[DD-r2SCANH with spin-orbit coupling] RbAu(SeO4)2 in C2/m: calculated bandgap energy = 4.70 eV